Computed values

DFT (r2SCAN) predicts that monoclinic Ba3Ga3N5 in C2/c, No. 15 has a d_NN(Ga–N) of 1.92 Å and a d_NN(Ba–N) of 2.68 Å.